First-principles data

Compound  Case  Theory  Remark  Thermodynamically stable charge state with E_F at the 4H-SiC valence band maximum [e]  Stable charge q for a Fermi energy at the 4H-SiC conduction-band edge [e]
interstitial O near the interface of SiO2 on the polar faces of 4H-SiC  0.3 Å into the 4H-SiC from interface 1, the Si face, (0001), of 4H-SiC against SiO2, bonded to 1 C + 1 Si at charge 0, bonded to 2 Si at charge -2  DFT-r2SCAN  one site in one model; shallow levels aren't counted; the defect moves or rebonds away from this site; its depth differs with its charge  0.00  -2